Computed values

SrZn2Sn2 (#11) | r2SCAN | ΔEf -0.40 eV/atom
ordered Ga0.75Al0.25N (#8) | r2SCAN | ΔEf -0.89 eV/atom
GdNi3 (#166) | r2SCAN | ΔEf -0.32 eV/atom
SrCd2P2 (#164) | HSE06 | ΔEf -0.70 eV/atom
Ti2Sn3O10 (#35) | r2SCAN | ΔEf -2.42 eV/atom
K2SnS3 (P-1) | r2SCAN | ΔEf -1.10 eV/atom
MgNi4O8 (#44) | r2SCAN+U | ΔEf -1.16 eV/atom
CdSb2O6 (#162) | r2SCAN+rVV10 | ΔEf -1.60 eV/atom